Simulation summary

crystal	symmetry	case	theory	remark	work function [eV]
(101) intermetallic Sc2Pt2In surface	P4/mbm	12.1 Å thick layer	HSE06	-	3.5
hafnium chromium nitride Hf2CrN3	I4/mmm	(001) surface, 13.1 Å thick layer	HSEsol	doubtful: this k-mesh is coarse for a metal	1.9
calcium bismuth sulfide Ca2BiS	R-3m	(11-20) surface, 4.0 Å thick layer	r²SCAN	-	3.0
Pt2GeBi	Pbcm	(010) surface, 3.6 Å film	HSE06	-	4.7